{"compound": "ZnNiAl4O8", "space_group": "R3m", "method": "r²SCAN+U", "heat of formation [eV atom⁻¹]": -2.9}
{"compound": "PuRb2Se4Tl", "space_group": "P2/m", "method": "r²SCAN+rVV10", "heat of formation [eV atom⁻¹]": -1.2}
{"compound": "AlIn2Pt9", "space_group": "P4/mmm", "method": "r2SCAN", "heat of formation [eV atom⁻¹]": -0.5}
{"compound": "KO7P2V", "space_group": "P21/c", "method": "r²SCAN+U", "heat of formation [eV atom⁻¹]": -2.6}
{"compound": "Cu2Rh4Sr3", "space_group": "C2/m", "method": "r2SCAN", "heat of formation [eV atom⁻¹]": -0.2}
{"compound": "La2Pd5Sn", "space_group": "I4mm", "method": "r2SCAN", "heat of formation [eV atom⁻¹]": -0.8}
{"compound": "ZrPt2", "space_group": "I4/mmm", "method": "r2SCAN", "heat of formation [eV atom⁻¹]": -1.1}
{"compound": "Ba2FeZrO6", "space_group": "Fm-3m", "method": "r²SCAN+U", "heat of formation [eV atom⁻¹]": -2.9}
{"compound": "Ga3Sr3Zn8", "space_group": "C2/m", "method": "r2SCAN", "heat of formation [eV atom⁻¹]": -0.3}
{"compound": "MnO4SnZn", "space_group": "P4122", "method": "r²SCAN+U", "heat of formation [eV atom⁻¹]": -1.9}
{"compound": "BaP3Zn3", "space_group": "Pm-3n", "method": "r2SCAN", "heat of formation [eV atom⁻¹]": -0.6}
{"compound": "CLa14O7Sb8", "space_group": "P4bm", "method": "r²SCAN+rVV10", "heat of formation [eV atom⁻¹]": -2.3}
{"compound": "F6GaPdTl", "space_group": "P312", "method": "r2SCAN", "heat of formation [eV atom⁻¹]": -2.2}
{"compound": "O6PtPuRa2", "space_group": "Fm-3m", "method": "r2SCAN", "heat of formation [eV atom⁻¹]": -2.5}
{"compound": "Hf2Ru3Ti", "space_group": "P4/mmm", "method": "r2SCAN", "heat of formation [eV atom⁻¹]": -0.8}
{"compound": "BaAgScTe2Se", "space_group": "Cmcm", "method": "r²SCAN+rVV10", "heat of formation [eV atom⁻¹]": -1.5}
{"compound": "LuFe4Cm3O12", "space_group": "Pm", "method": "r²SCAN+U", "heat of formation [eV atom⁻¹]": -2.7}
{"compound": "AlFeMn2", "space_group": "Imm2", "method": "r2SCAN", "heat of formation [eV atom⁻¹]": -0.2}
{"compound": "Bi5O9Sr", "space_group": "P1", "method": "r²SCAN+rVV10", "heat of formation [eV atom⁻¹]": -1.5}
{"compound": "Cl6Ga2RbSc", "space_group": "R3", "method": "r²SCAN+rVV10", "heat of formation [eV atom⁻¹]": -1.7}
{"compound": "CuTiZr2", "space_group": "P4/mmm", "method": "r2SCAN", "heat of formation [eV atom⁻¹]": -0.1}
{"compound": "V4W", "space_group": "R-3m", "method": "r2SCAN", "heat of formation [eV atom⁻¹]": 0.0}
{"compound": "CdCsI6Np", "space_group": "C2", "method": "r²SCAN+U", "heat of formation [eV atom⁻¹]": -1.3}
{"compound": "La3Au4Si4", "space_group": "Immm", "method": "r2SCAN", "heat of formation [eV atom⁻¹]": -0.7}
{"compound": "P2Ru2Zr", "space_group": "I4/mmm", "method": "r2SCAN", "heat of formation [eV atom⁻¹]": -0.9}
{"compound": "Co2MgTa", "space_group": "Fm-3m", "method": "r2SCAN", "heat of formation [eV atom⁻¹]": -0.1}
{"compound": "Br8Sn3V", "space_group": "R-3m", "method": "r²SCAN+U+rVV10", "heat of formation [eV atom⁻¹]": -0.9}
{"compound": "C17H15N3OS", "space_group": "P-1", "method": "r²SCAN+rVV10", "heat of formation [eV atom⁻¹]": 0.0}
{"compound": "BeFe2PaO6", "space_group": "P1", "method": "r²SCAN+U", "heat of formation [eV atom⁻¹]": -2.6}
{"compound": "B4Ni7O16U", "space_group": "Pnnm", "method": "r²SCAN+U", "heat of formation [eV atom⁻¹]": -2.0}
{"compound": "CuMnPtZn", "space_group": "F-43m", "method": "r2SCAN", "heat of formation [eV atom⁻¹]": -0.4}
{"compound": "AsSe", "space_group": "Pmma", "experiment": "As4Se4 (monoclinic, P21/c): formation enthalpy = -154 kJ/mol (298.15 K)", "method": "r²SCAN+rVV10", "heat of formation [eV atom⁻¹]": 0.0}